First-principles data

## S at the Σ5 (310)[001] symmetric tilt grain boundary in fcc Ir, substituting for Ir 0.3 Å from the boundary plane, one solute atom per 0.94 nm²
r2SCAN meta-GGA results
remark: this method missed its lab check
solute binding energy relative to a substitutional site in bulk Ir, negative if bound: -1.57 eV